At the r2SCAN level, Li4IrOsO7 (space group P1, No. 1) shows a mean atomic volume of 9.9 A^3/atom.

At the r2SCAN level, HfRe2 (space group P63/mmc) shows an incompressibility of 276 GPa.

According to r2SCAN+rVV10, CsCu2I3 (space group Cmcm) has a density ρ of 5.23 g/cm3 and an energy of cohesion of 2.96 eV per atom. Experimentally, it has a density of 5.01 g/cm³ (single crystal).

According to PBE, Dy3Re2B10 (space group P2/m, No. 10) has a mean atomic volume of 10.8 A^3/atom.